* YScN2 (P4/mmm): r²SCAN+rVV10 Voigt–Reuss–Hill shear modulus 144.4 GPa, Young's modulus (Voigt–Reuss–Hill average) 345.3 GPa, mixing enthalpy with respect to Fm-3m ScN and Fm-3m YN 92.40 meV/atom, ν_H 0.196, polycrystalline longitudinal sound velocity 8.623 km/s, isotropic aggregate V_S 5.304 km/s